[PET-OMAD-S (machine-learned potential)] TaPt2 in I4/mmm: ΔEf = -0.76 eV atom⁻¹
[mBEEF] Mg6CuZn in I4/mmm: atomic volume = 19.4 Å^3/atom
[DFT (PBEsol)] Ca4H6BrCl in C2/m, -0.75% biaxial strain in the (010) plane: strain energy Es = 0.473 meV per atom, mean biaxial stress (tension positive) = -0.735 GPa
[r2SCAN+rVV10] TaCr2N in Cmmm: density of states within about 0.2 eV of the Fermi energy = 0.666 states/eV per atom, mean magnitude of the group velocity on the Fermi surface = 3.331 10⁵ m/s
[DFT (PBEsol)] Hf2TiSiC4 in P3m1: hole conductivity effective mass (directional harmonic mean) = 2.955 m_0, G_Hill = 45.85 GPa, isotropic Young's modulus in the Voigt–Reuss–Hill (VRH) scheme = 126.0 GPa, C11 = 242.9 GPa, C12 = 121.5 GPa
[DFT-LDA] Pb3SnSeTe3 in P4/mmm, (001) in-plane biaxial strain of +3%: minimum optical phonon frequency ω_min at the Γ point (imaginary modes negative) = -55.74 cm⁻¹
[DFT (PBEsol)] LaPdZnGa2 in I-4m2: density of states within about 0.2 eV of the Fermi energy = 0.670 states/eV per atom, Drude plasma energy ħω_p averaged over directions = 4.921 eV, bare in-plane plasma frequency ωp,ab = 4.727 eV, Drude plasma frequency for light polarized along c = 5.289 eV, orientation-averaged ρλ product = 12.00 10⁻¹⁶ Ω m², ρλ perpendicular to the c-axis = 12.77 10⁻¹⁶ Ω m²
[HSE06 hybrid DFT] TiW2Mo2C5 in P3m1: density of states within about 0.2 eV of the Fermi energy = 0.240 states/eV per atom, degree of spin polarisation around EF = 26.27 %, maximum site-projected spin moment = 0.354 μB
[r2SCAN meta-GGA] NbPd3Zn2 in P4/mmm: bulk resistivity at room temperature = 15.2 micro-ohm cm
[HSE06 hybrid DFT] InAl2GaBAs5 in Cm: theoretical band gap Eg = 1.27 eV
[HSE06 hybrid DFT] WMoPt4 in P4/mmm: ΔEf = -0.34 eV atom⁻¹
[HSE06 hybrid DFT] InAl7N5AsP2 in Pm, +2% strain along [010], no Poisson relaxation: theoretical band gap Eg = 0.56 eV